crystal & case & theory & remark & result \\
\hline
amorphous SiO2 with 4.1 OH/nm² & reaction O-H* + Ru(cymene)(chd) → O-Ru(cymene)(chd·H)* (Ru(cymene)(chd) = (1,3-cyclohexadiene)(p-cymene)ruthenium) at a full inhibitor layer of (dimethylamino)trimethylsilane (bound by SiMe3(NMe2) + H* → SiC3H9* + C2H7N; 2.8 per nm²), less one molecule per cell,, surface cell area 1.45 nm² & optB88-vdW//r²SCAN+rVV10 & not checked against measurements; an unconfirmed saddle; one patch of a glass that a learned potential made; the slab has a lower form & transition-state energy referenced to the reactants at infinite separation -0.04 eV; energy barrier with respect to the adsorbed state 1.16 eV; transition-state destabilization by the inhibitor (positive if raised), inhibited minus uninhibited surface at their respective best sites 0.95 eV \\
Si & Hf interstitial, lowest-energy configuration for each charge state & DD-r²SCAN & the spin is unsure & relaxation volume ΔV_rel of the 0 charge state 11.3 Å3; dE_f/dε for biaxial strain in the (001) plane, tension positive, q = 0 -89 meV/%; dE_f/dε for uniaxial stress ∥ [110] (ε > 0 in tension, q = 0, min. over orientations) -43 meV/%; dE_f/dε for uniaxial stress ∥ [110] (ε > 0 in tension, q = 0, max. over orientations) -40 meV/% \\
amorphous In-Ga-Zn oxide (In:Ga:Zn = 1:3:6) & O atom (neighbours Ga at 1.83 Å (which has 4 O), Zn at 1.97 Å (4 O), Zn at 2.10 Å (4 O), Zn at 2.25 Å (5 O); 2.92 Å from the defect) at an O vacancy (charge +1; the missing O was bonded to 1 Ga and 3 Zn; nearest metals Zn at 1.7 Å, Zn at 1.7 Å, Zn at 2.5 Å, Ga at 2.8 Å and Zn at 3.1 Å) & LAK on r²SCAN geometries & a learned potential made the glass; this form is never the stable one in HSE06 & l = 0 component of the spin population in the atom's PAW augmentation sphere 0.006 electrons; p spin population ρp inside the atom's PAW sphere 0.037 electrons \\
bare W(110) surface & bis(dimethylamino)dimethylsilane adsorbed, surface cell area 1.13 nm² & transition-state theory on optB88-vdW//r²SCAN+rVV10 & not checked against measurements & molecular desorption activation energy from the local Arrhenius slope at 250 °C 1.54 eV; 150 °C rate constant for desorption as the intact molecule, as log10(k/s⁻¹) 2.5; 250 °C rate constant for desorption as the intact molecule, as log10(k/s⁻¹) 6.1; 350 °C rate constant for desorption as the intact molecule, as log10(k/s⁻¹) 8.4; 450 °C rate constant for desorption as the intact molecule, as log10(k/s⁻¹) 10.1 \\